an O vacancy near the interface of SiO2 on the polar faces of 4H-SiC, 3.1 Å into the amorphous SiO2 from interface 1, the Si face, (0001), of 4H-SiC against SiO2, total charge 0, reaction: Si-Si + NH3 → Si-NH2 + H-Si by r2SCAN (remark: one path at one site in one model; the bonds that change differ from those named; an end point may not be fully relaxed; not checked against measurements) → TS energy referenced to the separated reactants, neutral site and gas-phase NH$_{3}$ 1.77 eV